amorphous In-Ga-Zn-O (In:Ga:Zn = 3:1:1), 12 O atoms (those within 4 Å of the defect) at an O vacancy holding one H (charge +1; as H on metal; the missing O was bonded to 2 In, 1 Ga and 1 Zn; nearest metals Ga at 1.8 Å, Zn at 2.3 Å, In at 2.6 Å, In at 2.9 Å and In at 3.1 Å) / r²SCAN (remark: not checked against measurements; a learned potential made the glass; without the cell's charged background, about 0.2 eV higher per unit of positive charge) / mean initial-state O 1s binding-energy shift (relative to the same atoms without the defect): 0.18 eV
In-Ga-O in the amorphous phase (In:Ga at. ratio 1:5), 13 O atoms (those within 4 Å of the defect) at an O vacancy (charge 0; the missing O was bonded to 1 In and 2 Ga; nearest metals Ga at 1.3 Å, Ga at 1.4 Å, In at 2.6 Å, Ga at 3.3 Å and In at 3.7 Å) / r²SCAN (remark: not checked against measurements; a learned potential made the glass) / mean initial-state O 1s binding-energy shift (relative to the same atoms without the defect): -0.03 eV